formula, system, theory, remark, result
the reaction Si3H8* → SiH3SiH2* + SiH3* on Si-terminated tetragonal MoSi2(112) precovered with 9.7 CO per nm², 1.24 nm² cell, harmonic transition-state theory on rev-vdW-DF2, "this method missed its lab check on clean surfaces' barriers; the surface itself rearranges; the layer rearranges into a lower form than its reference; the layer has a lower arrangement that the search missed; counts from the reactant's rearranged layer; may include a further rebuilding of the surface; only an estimate, as no saddle converged", log10 of the forward rate constant in s⁻¹ (200 °C) -15.8; log10 of the forward rate constant in s⁻¹ (300 °C) -10.4; log10 of the forward rate constant in s⁻¹ (400 °C) -6.7
reaction of Pt(CH3)2(CO)2 with HCOOH to form Pt(HCOO)(CH3)(CO)2 and CH4 in the gas phase, -, transition-state theory with Eckart tunneling on ωB97M-V//ωB97X-D3(BJ), this method missed its lab check on rates, "log10 of the rate constant in cm³ molecule⁻¹ s⁻¹ (100 °C, high-pressure limit) -30.3; log10 of the rate constant in cm³ molecule⁻¹ s⁻¹ (200 °C, high-pressure limit) -27.0; log10 of the rate constant in cm³ molecule⁻¹ s⁻¹ (300 °C, high-pressure limit) -24.8; log10 of the rate constant in cm³ molecule⁻¹ s⁻¹ (400 °C, high-pressure limit) -23.3"
"surface step NH3* + Br* → NH2* + HBr* on the Sc/Si-terminated (010) surface of ScSi, indexed with axes c < a < b", -, RPBE//rev-vdW-DF2, not checked against measurements, reaction energy (each species adsorbed separately) 1.97 eV
wurtzite gallium mononitride, "Fe_Ga-V_Ga pair, most stable configuration of each charge state", DD-r²SCAN, the spin is unsure; not checked against measurements, "lowest principal value of the elastic dipole (positive if it expands the crystal) (charge +1, Fermi level at the valence band top) 6.9 eV; middle principal value of the elastic dipole (positive if it expands the crystal) (charge +1, Fermi level at the valence band top) 9.4 eV; highest principal value of the elastic dipole (positive if it expands the crystal) (charge +1, Fermi level at the valence band top) 10.4 eV"